Simulation summary

- CuCd2InS4 in I-42m: r2SCAN net spin moment 0.00 μ_B/atom
- Cu4GeO4 in P42/n: r2SCAN net spin moment 0.00 μ_B/atom
- V₃MoO₆ in R3, No. 146: r²SCAN+U net spin moment 0.00 μ_B/atom
- CsAgThS₃ in Cmcm, No. 63: r²SCAN+rVV10 net spin moment 0.00 μ_B/atom
- Zr₂CuGe₄ in Cmcm, No. 63: r2SCAN net spin moment 0.00 μ_B/atom
- Ti₄Al₂CO in Pmma, No. 51: r2SCAN net spin moment 0.00 μ_B/atom
- MoSn2 in P6222: vdW-DF-cx net spin moment 0.00 μ_B/atom
- SiTeS in Pbam, No. 55: HSE06 net spin moment 0.00 μ_B/atom